First-principles data

When sulfur trapped by the titanium vacancy in titanium carbide in Fm-3m, No. 225 (S next to 5 Ti and 6 C, host C displaced off the lattice sites, including the vacancy's formation, S taken from S2 gas, removed Ti referred to the pure element) is calculated with RPBE on rescaled r2SCAN geometries (remark: not checked against measurements), the solution energy E_sol excluding zero-point energy is 4.74 eV and the heat of solution with the ZPE correction calculated in r2SCAN is 4.79 eV.
When bromine trapped by the nickel vacancy in Al3Ni2 in P-3m1, No. 164 (Br next to 7 Al, including the vacancy's formation, Br taken from HBr with release of H2, removed Ni referred to the pure element) is calculated with PBEsol on rescaled r2SCAN geometries (remark: not checked against measurements), the solution energy E_sol excluding zero-point energy is 4.10 eV and the heat of solution with the ZPE correction calculated in r2SCAN is 4.10 eV.
We ran PBEsol on r2SCAN geometries on a palladium atom occupying a silicon lattice site in dinickel silicide in Pnma, No. 62 (remark: not checked against measurements) and found that its heat of solution of palladium (references: bulk Pd and bulk Si) is 2.04 eV.
We ran HSE06 on r2SCAN geometries on rhodium interstitial in amorphous Hf2Si2O5N2 (charge 0, mean over cells' lowest sites) (remark: not checked against measurements; a learned potential made the glass) and found that its insertion energy relative to an isolated Rh atom is -2.62 eV.
We ran PBEsol on r2SCAN geometries on an iron atom occupying a silicon lattice site in niobium disilicide in P6222, No. 180 (rich limits set by the pure elements or spontaneous vacancies, ignoring other compounds) (remark: not checked against measurements) and found that its solution energy of Fe under Nb-rich conditions, relative to bulk Fe is 0.77 eV and its solution energy of Fe under Si-rich conditions, relative to bulk Fe is 1.76 eV.
We ran PBEsol on r2SCAN geometries on tin interstitial in amorphous NbN (relaxed from the largest voids, mean over sites) (remark: not checked against measurements; a learned potential made the glass; an estimate, as the glass settled further at some sites; the glass settled further at some sites) and found that its solution energy referenced to bulk Sn is 1.54 eV.
When an osmium atom occupying a vanadium lattice site in vanadium nitride in P-6m2, No. 187 (rich limits set by the pure elements or spontaneous vacancies, ignoring other compounds) is calculated with DFT-r2SCAN (remark: not checked against measurements), the solution energy of Os under V-rich conditions, relative to bulk Os is 3.91 eV and the solution energy of Os under N-rich conditions, relative to bulk Os is 1.20 eV.
We ran optB86b-vdW on r2SCAN geometries on La on Nb's site in NbAl3 in I4/mmm (remark: not checked against measurements) and found that its heat of solution of lanthanum (references: bulk La and bulk Nb) is 2.68 eV.
We ran RPBE on r2SCAN geometries on a cadmium atom occupying a silicon lattice site in nickel disilicide in Fm-3m, No. 225 (rich limits set by the pure elements or spontaneous vacancies, ignoring other compounds) (remark: not checked against measurements) and found that its solution energy of Cd under Ni-rich conditions, relative to bulk Cd is 0.35 eV and its solution energy of Cd under Si-rich conditions, relative to bulk Cd is 0.82 eV.
We ran PBEsol on r2SCAN geometries on a scandium atom occupying a tungsten lattice site in tungsten mononitride in Pm-3m, No. 221 (remark: not checked against measurements) and found that its heat of solution of scandium (references: bulk Sc and bulk W) is -0.58 eV.
We ran optB86b-vdW on r2SCAN geometries on interstitial Sn in Ta4N3 in I4/mmm (vacancy-ordered rock-salt structure) (remark: not checked against measurements) and found that its solution energy of Sn relative to bulk Sn is 8.22 eV.
We ran HSE06 on r2SCAN geometries on ruthenium interstitial in amorphous SnO2 (charge 0, mean over cells' lowest sites) (remark: not checked against measurements; a learned potential made the glass; charge or spin leaves the guest in some cells; an electronic state is unsure) and found that its insertion energy relative to an isolated Ru atom is -4.94 eV.